compound & space group & measured & theory & bulk elastic modulus [GPa] \\
\hline
beta-Y2Si2O7 & C2/m & Y2Si2O7 (γ, P21/c): bulk modulus 112 GPa (ceramic) & PET-OMAD-S (machine-learned potential) & 141 \\
HgZn4S5 & I-4m2 & - & GGA-PBEsol & 75 \\
Sr2Ag2S2Se & C2/m & - & PET-OMat-S (machine-learned potential) & 45 \\
MgPd2Ag3 & P6/mmm & - & PET-OMat-S (machine-learned potential) & 90 \\